r2SCAN ΔSCF predicts that an O atom (of a hydroxyl; neighbours Zn at 1.92 Å (which has 4 O), In at 2.46 Å (4 O), In at 2.59 Å (6 O); H at 0.992 Å; 0.99 Å from the defect) at interstitial H (charge -1; as a hydroxyl; nearest metals Zn at 2.5 Å, In at 2.8 Å, In at 3.0 Å, In at 3.1 Å and Zn at 3.2 Å) in amorphous mixed oxide of indium, gallium and zinc in the atomic proportions 2:1:2 (remark: a learned potential made the glass; metals trap two of the electrons, and in HSE06 such forms are almost never as stable as charge +1; without the cell's charged background, about 0.2 eV higher per unit of positive charge) has an O 1s BE shift vs. mean O BE of the defect-free film of 0.39 eV. PBEsol ΔSCF on HSE06 geometries gives an O atom (bonded to 1 Si at 1.63 Å and 1 Hf at 1.91 Å with an angle of 163°; 5.1 Å from the defect's centre; at the SiO2/HfO2 interface nearest the channel's lower face) at interstitial H (charge -1; 0.6 Å into the amorphous SiO2 from the SiO2/HfO2 interface nearest the channel's lower face) in a stack of HfO₂/SiO₂ bilayer on (110) silicon (remark: atoms' shifts narrowly missed their lab check; one small model of the interface) a ΔEB(O 1s) relative to the average inside the defect-free amorphous SiO₂ on the upper channel surface of -0.73 eV, an initial-state contribution to the O 1s core-level shift, referenced to the mean line in the defect-free amorphous SiO₂ on the channel's upper face of -0.21 eV and an O 1s shift, final-state (screening) part, relative to the mean line inside the defect-free amorphous SiO₂ on the upper face of the channel of -0.52 eV. PBEsol ΔSCF on r2SCAN geometries predicts that Ge on Y's site next to a vacancy of Y in cubic Y2O3 (Ia-3) (charge -2, on the Y site with 6 O at 2.28 Å and the Y site with 6 O at 2.25 to 2.33 Å, atom: O with 1 Ge at 1.80 Å and 2 Y at 2.28 to 2.36 Å, 1.8 Å from the defect) (remark: such values missed their lab check) has an O 1s binding energy shift with respect to the pristine bulk of 0.18 eV. r2SCAN ΔSCF predicts that an O atom (neighbours Ga at 1.86 Å (which has 4 O), Zn at 1.94 Å (4 O), Zn at 2.01 Å (4 O), In at 2.32 Å (6 O)) in amorphous In-Ga-Zn oxide (In:Ga:Zn = 1:1:2) (defect-free, quenched sample 7) (remark: not checked against measurements; a learned potential made the glass) has an O 1s BE shift vs. mean O BE of the defect-free film of 0.38 eV. HSE06 ΔSCF on r2SCAN geometries predicts that an O atom (neighbours Ga at 1.86 Å (which has 4 O), Ga at 1.88 Å (4 O), Zn at 2.02 Å (4 O), Zn at 2.18 Å (4 O); H at 2.25 Å; 2.25 Å from the defect) at interstitial H (charge -1; as H on metal; nearest metals Zn at 1.7 Å, Ga at 1.9 Å, Zn at 2.1 Å, Ga at 2.4 Å and Zn at 2.9 Å) in amorphous mixed oxide of indium, gallium and zinc in the atomic proportions 1:3:6 (remark: not checked against measurements; a learned potential made the glass; usually not the lowest form at this charge; without the cell's charged background, about 0.2 eV higher per unit of positive charge) has an O 1s BE shift vs. mean O BE of the defect-free film of 0.74 eV. r2SCAN ΔSCF on HSE06 geometries gives an O atom (bonded to 2 Si at 1.58 to 1.69 Å with an angle of 123°; 2.4 Å from the defect's centre; 6.1 Å into the amorphous SiO2 from the interface) at an O vacancy (charge +2; 4.9 Å into the amorphous SiO2 from the interface) in a stack of monoclinic HfO2(001) on amorphous SiO2 (remark: atoms' shifts narrowly missed their lab check; one small model of the interface; a final state kept from drawing electrons into an empty level; includes this model's interface dipole) an O 1s core-level shift (CLS) referenced to the mean binding energy within the m-HfO₂ in the absence of the defect of 4.73 eV. r2SCAN ΔSCF on r2SCAN+rVV10 geometries gives an O atom (in a molecule with no bond to the surface; bonded to H and O; donating an H bond to O; one of 2 alike) of intact adsorbed H2O2 on α-cristobalite SiO2(101) with 2.4 OSiMe3 and 2.4 OH per nm² (coverage 0.61 per nm²) (remark: not checked against measurements; one of several forms of this termination; at best metastable, as a reacted form is lower; less sure, as electrons probably drifted into a level that the hole pulls down) an O 1s core-electron binding energy shift (ΔCEBE) from the O with bonded neighbours H and O in H₂O₂ vapour of -2.46 eV and a final-state effect on the O 1s CLS relative to gaseous H₂O₂ (O bonded to H and O) of -1.70 eV. PBEsol ΔSCF on HSE06 geometries predicts that an O atom (bonded to 3 Al at 1.74 to 1.95 Å; 2.7 Å from the defect's centre; 3.2 Å into the amorphous Al2O3 from the interface) at an O vacancy with added 2 H (charge 0; 0.8 Å into the amorphous Al2O3 from the interface) in a stack of amorphous Al2O3 on amorphous SiO2 (remark: atoms' shifts narrowly missed their lab check; one small model of the interface) has an O 1s core-level shift with respect to the mean binding energy in the interior of a-Al₂O₃ without the defect of 0.16 eV, an initial-state contribution to the O 1s core-level shift relative to the mean line position inside defect-free amorphous Al₂O₃ of 0.29 eV and a core-hole screening part of the oxygen 1s XPS peak shift from the mean position inside the defect-free amorphous Al₂O₃ layer of -0.13 eV.